formula  symmetry  case  functional  remark  result
a-WO<sub>3</sub>  -  reaction W-O + HF → W-F + H-O of one molecule with one W-O bond, at one 1.69 Å bond picked as typical, with the attacked W bonded to 6 O, and the leaving O to 1 W  PBE0-D3(BJ) on r2SCAN+rVV10 geometries  not checked against measurements; a learned potential made the glass; its cells are open ones, with large voids; the search is unsure in glasses with a metal  reactant complex energy with respect to the isolated molecule and the empty glass -0.37 eV
Mg1 O1  Fm-3m, no. 225  Os substitutional on Mg, charge +2, spin 1, about D4h symmetry, nucleus: Mg with 6 O at 2.04 to 2.17 Å, 3.04 Å from the atom with the most spin, mean of 8 alike  r2SCAN on HSE06 geometries  the isotropic part lacks core polarization  isotropic part of the ²⁵Mg hyperfine tensor -1.09 MHz; axial component b of the ²⁵Mg hyperfine tensor (A<sub>∥</sub> = A<sub>iso</sub> + 2b) -0.18 MHz
the gas-phase ion-pair formation e⁻ + Te(tBu)Cl → TeCl⁻ + tBu⁺ + e⁻  -  -  B2GP-PLYP-D3(BJ)//ωB97X-D3(BJ)  not checked against measurements  thermochemical onset at 0 K 6.54 eV
zinc-blende GaAs  F-43m, no. 216  complex of a N substitutional on As and a Ga-site vacancy, charge -3, C3v symmetry, local vibrational mode: the 2nd highest of 2  RPBE at r2SCAN's lattice  -  harmonic vibrational frequency (64-site supercell, single k-point) 303 cm^-1
the reaction SiH3I* → SiH2I* + H* on Sc/Si-terminated ScSi(010) (axes c < a < b)  -  -  rev-vdW-DF2  this method missed its lab check; the path may rise further; the barrier may be far too high, as the path may not begin at the reactant's lowest pose; it probably has a faster way to split; only an estimate, as no saddle converged  transition-state energy relative to the gas-phase reactant -0.69 eV
SiCl<sub>2</sub>I<sub>2</sub> surface species on a Mo<sub>5</sub>Si<sub>3</sub>(110) slab with silicon termination  -  -  detailed balance with unit sticking on r2SCAN+rVV10//rev-vdW-DF2  the same calculation in rev-vdW-DF2 missed its lab check on binding energies  log10 k<sub>des</sub>(200 °C) in s⁻¹ 9.6; log10 k<sub>des</sub>(300 °C) in s⁻¹ 10.8; log10 k<sub>des</sub>(400 °C) in s⁻¹ 11.6
amorphous Ga-Zn oxide (Ga:Zn = 1:2)  -  O atom (neighbours Ga at 1.88 Å (which has 4 O), Ga at 1.88 Å (4 O), Zn at 1.95 Å (4 O)), defect-free, quenched sample 5, 1 eV broadening, energy scale calibrated to ZnO's measured peak  LAK with a full core hole on r2SCAN geometries  such values missed their lab check; a learned potential made the glass  O K-edge absorption threshold (taken at a cross-section of 0.25 Mb) 532.49 eV; E<sub>centroid</sub> (O K-edge XAS, 528–548 eV) 538.74 eV; 1st peak energy in O K-XANES (of 4 peaks) 534.5 eV; energy of the 2nd of 4 maxima in the oxygen K-edge X-ray absorption spectrum 537.3 eV; O K-edge XANES peak position (peak 3 of 4) 538.8 eV; position of the 4th of 4 absorption peaks at the O K edge 542.2 eV
[Zr(C<sub>2</sub>H<sub>4</sub>NO<sub>2</sub>)(OH)(H<sub>2</sub>O)<sub>4</sub>]²⁺ dissolved in water  -  pentagonal bipyramidal, singlet, ligand bound by 1 O on N and 1 carbonyl O, protonated at amide N; ligand, in any protonation state: acetohydroxamate  ωB97M-V/SMD//B3LYP-D4 with no outer waters  -  Wiberg bond order from Zr to the ligand's O on N 0.63; Wiberg bond index between Zr and the ligand's carbonyl O 0.50; WBI(Zr–OH) 1.05; smallest WBI between Zr and a coordinated water molecule 0.33; largest Zr–O(water) Wiberg bond index 0.38
near-interface dangling-bond defect on a Si atom bonded to three O atoms, in SiO<sub>2</sub> on (001) silicon (model 2)  -  2.6 Å into the amorphous SiO2 from interface 1, total charge 0, reaction: Si-H + H2S → Si-SH + H2  r2SCAN + transition-state theory with a kT/h prefactor  one path at one site in one model; not checked against measurements  log10(k<sub>forward</sub> [s⁻¹]), ZPE included, at 125 °C -17.5; log10(k<sub>forward</sub> [s⁻¹]), ZPE included, at 400 °C -4.9; log10 of the backward rate constant in s⁻¹, including ZPE correction, at 125 °C -16.1; log10 of the backward rate constant in s⁻¹, including ZPE correction, at 400 °C -4.0
gaseous Sn(OAc)2  -  name: bis(acetato)tin  binary-encounter-Bethe (BEB) theory on G0W0 levels//ωB97X-D3(BJ)  not checked against measurements  electron energy at which the ionization cross section peaks 82 eV
a-GeSe<sub>2</sub>  -  one Kr atom, at one cell's bottleneck, centred 2.23 Å from the nearest atom of the undisturbed glass, closest contact Kr to Se 3.14 Å  r2SCAN on r2SCAN+rVV10 geometries  not checked against measurements; a learned potential made the glass; counted from a lower form of the glass  diffusion activation energy E<sub>D</sub> (maximum along the most favourable pathway through the glass, measured from the most stable site) 1.34 eV
aqueous cleavage of the Ti-N bond of Ti(OH)3-NHTi(OH)3 (a cluster model of the oxidised surface of a nitride of Ti) by NH2OH (by its O)  -  3 further explicit waters, etchant at 1 mol/L, a path on which the metal first binds the new group  LC-ωPBE-D3(BJ)/SMD//B3LYP-D4  this method missed its lab check; the change with temperature is unreliable; rough, as its top isn't a saddle; the metal has fewer neighbors than in many solids, so may react far more easily than its film; the metal may hold too few waters; ωB97M-V's barriers on metals are below measured ones; forms with a further bridge, which can be much lower, were left out  log10 of the pseudo-first-order Eyring rate constant per bond in s⁻¹ at 80 °C and 1 mol/L etchant 9.5